First-principles data

When tetragonal CaLa<sub>2</sub>Ag<sub>2</sub> [#127] is calculated with r²SCAN, the EFG tensor eigenvalue V<sub>zz</sub> for Ca is 1.26 ×10²¹ V/m², the electric field gradient asymmetry η at the calcium nucleus is 0.00, the Ca quadrupolar coupling constant C<sub>Q</sub> (absolute value) is 1.24 MHz, the highest Ca NQR frequency is 0.266 MHz, the EFG tensor eigenvalue V<sub>zz</sub> for La is -3.41 ×10²¹ V/m² and the electric field gradient asymmetry η at the lanthanum nucleus is 0.21.
We ran r²SCAN on tetragonal MoNi<sub>6</sub>Pd [#123] and found that its B<sub>0</sub> is 223 GPa.
We ran r²SCAN on tetragonal YSc<sub>2</sub>Ga<sub>9</sub> [#123] and found that its interband contribution to ε<sub>2</sub> at 0.5 eV is 53, its interband contribution to ε<sub>2</sub> at 0.75 eV is 20, its interband contribution to ε<sub>2</sub> at 1 eV is 16, its interband contribution to ε<sub>2</sub> at 1.25 eV is 33, its interband contribution to ε<sub>2</sub> at 1.5 eV is 44 and its interband contribution to ε<sub>2</sub> at 2 eV is 36.
We ran r²SCAN on Cs3LaSb2O6 [P-3m1] and found that its splitting of the top two valence bands is 0.27 eV.